Calculated properties

Q: What does one-shot HSE06 on r2SCAN+rVV10 orbitals and geometries give for a free-standing (001) film of 6 cation layers cut from monoclinic (P21/c) Hf0.5Zr0.5O2 (Hf and Zr in alternate planes, 2×1 cell, bare, doped with 2 Sm for Hf and 1 O vacancy per 53 Å² cell, dopants in the second cation layer at the face with the lower vacuum level before doping) (remark: the same calculation in r2SCAN+rVV10 missed its lab check; includes a rearrangement of a face with the dopants in the middle)?
A: The segregation energy from the film's middle (negative if favorable) is 0.019 eV per Sm.